First-principles data

crystal	functional	remark	thermochemical threshold E<sub>th</sub>(0 K) [eV]
dissociative electron attachment to gas-phase BFBr<sub>2</sub> yielding F⁻ and BBr<sub>2</sub>	ωB97M-V//ωB97X-D3(BJ)	not checked against measurements	3.77